DFT results

Within PBEsol ΔSCF on r²SCAN geometries, a complex of interstitial O and a Sn substitutional on Ga in InGaZnO4 (space group No. 10) (Ga and Zn ordered in rows, charge -1, atom: Zn with 6 O at 1.88 to 2.30 Å, 1.9 Å from the defect) (remark: such values missed their lab check, which had only other elements) is found to have a binding-energy shift of the Zn 2p photoemission peak from its position in the defect-free material of -0.81 eV.